DFT results

Q: What does r2SCAN+rVV10 give for ZrO2-ended cubic perovskite-type barium zirconate (001) covered by CuZn (110)?
A: The equilibrium interfacial distance d0 is 2.47 Å.

Task: estimate the r2SCAN+rVV10 result for fluorite-type thorium dioxide (111) covered by CuZn (110).
Answer: equilibrium interfacial distance d0 2.38 Å

Task: estimate the r2SCAN+rVV10 result for Hf(0001) on LiCl(001) (rock salt structure).
Answer: equilibrium interfacial distance d0 1.97 Å

Q: What does r2SCAN+rVV10 give for hafnium oxide (−111) (baddeleyite type) covered by titanium aluminide (101)?
A: The equilibrium interfacial distance d0 is 1.23 Å.

Q: What does r2SCAN+rVV10 give for lithium niobate-type lithium tantalate (11−20) covered by tin (100)?
A: The equilibrium interfacial distance d0 is 2.16 Å.

Q: What does r2SCAN+rVV10 give for bixbyite-type scandium oxide (110) covered by scandium (0001)?
A: The equilibrium interfacial distance d0 is 1.09 Å.

Task: estimate the r2SCAN+rVV10 result for fluorite-type cadmium fluoride (111) covered by bismuth (0001).
Answer: equilibrium interfacial distance d0 2.51 Å

Q: What does r2SCAN+rVV10 give for wurtzite-type zinc oxide (10−10) covered by tin (100)?
A: The equilibrium interfacial distance d0 is 2.24 Å.

Q: What does r2SCAN+rVV10 give for Ca-ended orthorhombic perovskite-type calcium zirconate (010) covered by indium (101)?
A: The equilibrium interfacial distance d0 is 2.64 Å.

Q: What does r2SCAN+rVV10 give for monoclinic tungsten trioxide-type tungsten trioxide (001) covered by rhodium (111)?
A: The equilibrium interfacial distance d0 is 1.95 Å.

Task: estimate the r2SCAN+rVV10 result for Pt(001) on AlF3(01−12) (rhombohedral trifluoride structure).
Answer: equilibrium interfacial distance d0 2.36 Å

Task: estimate the r2SCAN+rVV10 result for Cu3Au(111) on Ga2O3(100) (β-gallia structure).
Answer: equilibrium interfacial distance d0 2.46 Å

Q: What does r2SCAN+rVV10 give for fluorite-type strontium fluoride (111) covered by aluminum (001)?
A: The equilibrium interfacial distance d0 is 2.18 Å.

Task: estimate the r2SCAN+rVV10 result for tantalum nitride (110) (rock salt type) covered by thallium (0001).
Answer: equilibrium interfacial distance d0 2.42 Å

Q: What does r2SCAN+rVV10 give for fluorite-type calcium fluoride (111) covered by aluminum (001)?
A: The equilibrium interfacial distance d0 is 2.10 Å.

Q: What does r2SCAN+rVV10 give for Ca-ended orthorhombic perovskite-type calcium zirconate (010) covered by chromium (110)?
A: The equilibrium interfacial distance d0 is 2.31 Å.

Task: estimate the r2SCAN+rVV10 result for Ag(001) on Zr-ended CaZrO3(010) (orthorhombic perovskite structure).
Answer: equilibrium interfacial distance d0 2.21 Å

Q: What does r2SCAN+rVV10 give for Ir(111) on CuAlO2(01−12) (delafossite structure)?
A: The equilibrium interfacial distance d0 is 2.04 Å.

Task: estimate the r2SCAN+rVV10 result for rhombohedral trifluoride-type aluminum fluoride (01−12) covered by gallium (010).
Answer: equilibrium interfacial distance d0 1.54 Å

Task: estimate the r2SCAN+rVV10 result for Ru(0001) on YF3(001) (β-YF3 structure).
Answer: equilibrium interfacial distance d0 2.17 Å

Task: estimate the r2SCAN+rVV10 result for Cd(0001) on HfO2(210) (polar orthorhombic hafnia structure).
Answer: equilibrium interfacial distance d0 2.30 Å

Q: What does r2SCAN+rVV10 give for gallium oxide (100) (β-gallia type) covered by antimony (0001)?
A: The equilibrium interfacial distance d0 is 3.20 Å.

Q: What does r2SCAN+rVV10 give for fluorite-type cadmium fluoride (110) covered by iridium (001)?
A: The equilibrium interfacial distance d0 is 2.11 Å.

Q: What does r2SCAN+rVV10 give for alumina (100) (β-gallia type) covered by antimony (0001)?
A: The equilibrium interfacial distance d0 is 3.48 Å.